Simulation summary

DFT (PBEsol) run on Ba6Mg2In (Fmmm), (110) surface, 11.2 Å film finished: work function φ = 2.5 eV
r2SCAN+SOC run on Pt₄Pd₄Bi(100) surface (No. 139), slab thickness = 8.5 Å finished: work function φ = 4.7 eV
GAM run on Zr₄TiZn(101) surface (No. 123), slab thickness = 12.0 Å finished: work function φ = 3.3 eV
DFT (r2SCAN) run on ZrPt₂Si₂(100) surface (No. 129), slab thickness = 3.9 Å finished: work function φ = 4.2 eV